Simulation summary

carbon, P substitutional (P_C) in a sheet, 1-in-32 replacement by PBE+D3(BJ) → electron affinity χ 4.22 eV
orthorhombic Al₂GaPAs₂(010) in Imm2, 6.0 Å thick by AM05 → electron affinity χ 4.79 eV
In3PAsSb in Imm2, (100) surface, 8.6 Å film by AM05 → electron affinity χ 3.88 eV
3C-silicon carbide(110), H-terminated 13.9 Å slab by revPBE → electron affinity χ 3.29 eV
orthorhombic ordered Mg₀.₂₅Zn₀.₇₅O(010) in Amm2, 7.8 Å thick by PBE+D3(BJ) (remark: doubtful: the cell's symmetry or starting geometry may have kept it from a lower structure) → electron affinity χ 5.48 eV
γ-gallium selenide, free-standing 2D crystal, 1 ML by r2SCAN+D3(BJ) → electron affinity χ 3.50 eV; vs experiment: GaSe (phase not stated): electron affinity 3.35 eV
zincblende titanium carbide(110) in F-43m, 6.7 Å thick by DFT (PBEsol) → electron affinity χ 3.45 eV
monoclinic ordered Mg₀.₂₅Zn₀.₇₅S₀.₇₅Se₀.₂₅(010) in Cm, 7.8 Å thick by TPSS → electron affinity χ 3.28 eV
Ga5PAs4 in R3m, (11-20) surface, 8.1 Å film by HSE06 hybrid DFT → electron affinity χ 3.72 eV
InAl2PAs2 in I-4m2, (100) surface, 8.1 Å film by DFT-LDA → electron affinity χ 4.44 eV
tetragonal In₃P₂Sb(100) in I-4m2, 4.3 Å thick by DFT-LDA → electron affinity χ 3.99 eV
rhombohedral BiSbSe₂Te in R3m, free-standing 2D crystal, 2-layer-thick film by PBE+D3(BJ) (remark: doubtful) → electron affinity χ 5.19 eV
monoclinic ordered Ga₀.₆Al₀.₄As₀.₄Sb₀.₆(010) in Cm, 4.2 Å thick by DFT (PBEsol) → electron affinity χ 3.78 eV
Hf2N2O in I4/mmm, (101) surface, 3.7 Å film by TPSS → electron affinity χ 1.96 eV
KInTe2 in I4/mcm, (101) surface, 5.7 Å film by rSCAN → electron affinity χ 2.64 eV
trigonal In₃NAs₂(11-20) in P3m1, 4.0 Å thick by DFT-LDA → electron affinity χ 4.02 eV
monoclinic chromium thiophosphate in C2/m, free-standing 2D crystal, 2-layer-thick film by DFT-LDA → electron affinity χ 5.17 eV
monoclinic ZrHf₂S₄Te₂ in C2/m, free-standing 2D crystal, 1 ML by r2SCAN+D3(BJ) → electron affinity χ 5.03 eV
hexagonal indium monotelluride in P-6m2, free-standing 2D crystal, 1 ML by PBE+D3(BJ) → electron affinity χ 3.84 eV
monoclinic NbLaBa₂O₆(010) in C2/m, 12.1 Å thick by DFT (PBE) → electron affinity χ 1.75 eV
monoclinic ordered MoS₁.₅Se₀.₅ in Cm, free-standing 2D crystal, 1 ML by DFT-LDA (remark: doubtful) → electron affinity χ 4.22 eV
tetragonal ordered LiCl₀.₅Br₀.₅(110) in P4/mmm, 16.0 Å thick by TPSS → electron affinity χ 1.33 eV
magnesium bromide, free-standing 2D crystal by r2SCAN+D3(BJ) → electron affinity χ 1.89 eV
GeSi2 in Imm2, (010) surface, 11.7 Å film, hydrogen-capped by r2SCAN meta-GGA → electron affinity χ 3.50 eV
N-phase sodium niobate(11-20), 5.5 Å thick by DFT (PBEsol) → electron affinity χ 2.50 eV
monoclinic PtSnS₄ in P2/m, free-standing 2D crystal, 2-layer-thick film by rev-vdW-DF2 → electron affinity χ 5.08 eV
BiSbTe3 in R3m, sheet, 2 layers by DFT-LDA (remark: doubtful) → electron affinity χ 4.63 eV
InGaPAs in R3m, (11-20) surface, 8.3 Å film by revPBE+D3(BJ) → electron affinity χ 3.79 eV
antifluorite Li2S in Fm-3m, (110) surface, 4.0 Å film by r2SCAN meta-GGA → electron affinity χ 1.47 eV
trigonal ordered Ga₀.₅Al₀.₅As₀.₅Sb₀.₅(11-20) in P3m1, 4.2 Å thick by DFT (PBE) → electron affinity χ 3.76 eV
geikielite (magnesium titanate) in R-3, (0001) facet, 9.2 Å thick by DFT (PBEsol) → electron affinity χ 2.30 eV
Ga2PSb in P3m1, (11-20) surface, 4.1 Å film by PBE+D3 → electron affinity χ 3.77 eV